Compound  Space group  Case  Functional  Remark  Ionization potential [eV]
MgGaInO4  R3m  (11-20)-oriented surface, t_film = 5.1 Å  PBE  -  5.8
As2SeS2  -  ultrathin sheet  HSE06  -  6.4
Sn3SSe5  Cm  ultrathin sheet, 2-layer  PBEsol+D3  doubtful  5.8
CuPt-ordered GaP0.5As0.5  -  (11-20)-oriented surface, t_film = 6.0 Å  PBE+D3  -  5.3